DFT results

Within PBEsol, BiCsInNa in R3m is found to have a bulk modulus K of 14 GPa.

Within PET-OMat-S (machine-learned potential), C₆Hf₂Si₃W in P3m1 is found to have a bulk modulus K of 180 GPa.